Cd2Mn3Te5(11-20) in R3m, rhombohedral, 9.0 Å film
functional: DFT-PBE
remark: not the ground state
total magnetic moment per atom: 1.50 μB/atom

Si4TaTi in Amm2, orthorhombic
functional: DFT-PBE
DOS near EF (about ±0.2 eV): 0.453 states/eV per atom

HgZnTe2 in R3m, neutral Te vacancy (next to 3 Hg and 1 Zn), under +2.4% of biaxial strain in the (0001) plane ({111} on the underlying cubic axes), 28-atom cell
functional: DFT-PBEsol
average nearest-neighbor outward relaxation at the defect site: -0.470 Å
max. displacement of host atoms: 0.854 Å

NNa3(11-20) in P6/mmm, hexagonal, 4.4 Å film
functional: AM05
surface energy σ: 0.19 J m⁻²